Li-Au-Bi compound Li<sub>2</sub>AuBi (space group F-43m) | r2SCAN meta-GGA (remark: metallic, and in good metals electrons carry most of the heat) | bulk over shear modulus 3.75 | longitudinal sound speed 2.82 km/s | transverse sound speed 1.25 km/s | mean sound speed 1.41 km/s | Debye temperature 157 K | minimum lattice thermal conductivity 0.41 W/(m K)
TbCoSi (terbium cobalt silicide) (space group Pnma) | r2SCAN meta-GGA (remark: metallic, and in good metals electrons carry most of the heat) | bulk over shear modulus 1.47 | longitudinal sound speed 4.68 km/s | transverse sound speed 2.80 km/s | mean sound speed 3.09 km/s | Debye temperature 361 K | minimum lattice thermal conductivity 0.88 W/(m K)
Ba<sub>2</sub>Fe<sub>2</sub>OS<sub>2</sub>F<sub>2</sub> (space group I4/mmm) | r2SCAN meta-GGA | bulk over shear modulus 1.93 | longitudinal sound speed 4.97 km/s | transverse sound speed 2.75 km/s | mean sound speed 3.06 km/s | Debye temperature 348 K | minimum lattice thermal conductivity 0.85 W/(m K)
La<sub>2</sub>BiSe (lanthanum bismuth selenide) (space group R-3m) | r2SCAN+rVV10 (remark: metallic, and in good metals electrons carry most of the heat) | bulk over shear modulus 1.83 | longitudinal sound speed 3.85 km/s | transverse sound speed 2.16 km/s | mean sound speed 2.41 km/s | Debye temperature 226 K | minimum lattice thermal conductivity 0.45 W/(m K)
ZnMnIn<sub>4</sub>Se<sub>8</sub> (zinc manganese indium selenide) (space group P-4) | r2SCAN+rVV10 | bulk over shear modulus 1.99 | longitudinal sound speed 3.38 km/s | transverse sound speed 1.85 km/s | mean sound speed 2.07 km/s | Debye temperature 205 K | minimum lattice thermal conductivity 0.44 W/(m K)
dibarium pyrophosphate (space group P1) | r2SCAN meta-GGA | bulk over shear modulus 2.17 | longitudinal sound speed 4.69 km/s | transverse sound speed 2.51 km/s | mean sound speed 2.80 km/s | Debye temperature 336 K | minimum lattice thermal conductivity 0.88 W/(m K)
brownmillerite-type Ca<sub>2</sub>MnGaO<sub>5</sub> (space group Pnma) | r2SCAN+U | bulk over shear modulus 2.47 | longitudinal sound speed 7.01 km/s | transverse sound speed 3.59 km/s | mean sound speed 4.03 km/s | Debye temperature 520 K | minimum lattice thermal conductivity 1.5 W/(m K)
C20H20N6NiO10 (space group P-1) | r2SCAN+rVV10 | bulk over shear modulus 3.45 | longitudinal sound speed 4.04 km/s | transverse sound speed 1.85 km/s | mean sound speed 2.08 km/s | Debye temperature 296 K | minimum lattice thermal conductivity 0.98 W/(m K)